[r²SCAN] UPt4Au (F-43m): electrons per atom (filled shells, U 6d) = 2.8, band centre from the Fermi level (filled shells, U 6d) = -3.51 eV, electrons per atom (filled shells, U 5f) = 2.9, band centre from the Fermi level (filled shells, U 5f) = -0.78 eV, electrons per atom (filled shells, Pt 5d) = 8.9, band centre from the Fermi level (filled shells, Pt 5d) = -3.43 eV